one-shot HSE06 on r2SCAN+rVV10 orbitals and geometries predicts that a free-standing (001) film of 6 cation layers cut from monoclinic (P21/c) HfO2 (2×1 cell, bare, doped with 1 Al for Hf and 1 F for O per 53 Å² cell, dopants in the middle layers) (remark: not checked against measurements) has a doping energy per Al atom with corundum Al2O3 and HF as reservoirs, forming monoclinic HfO₂ and H₂O of 0.269 eV per Al.
LDA on r2SCAN+rVV10 geometries gives a free-standing (001) film of 6 cation layers cut from antipolar orthorhombic (Pbca) ZrO2 (indexed on a 10.1 × 5.3 × 5.1 Å cell, bare, doped with 1 Al for Zr and 1 interstitial H per 53 Å² cell, dopants in the second cation layer) (remark: not checked against measurements; includes a lasting rearrangement of the host) an Al doping energy ΔE with uptake of corundum Al2O3 and H₂O and release of m-ZrO₂ of -0.112 eV per Al and a change in vacuum-level offset upon doping (face nearer the dopants minus far face) of 1.12 eV.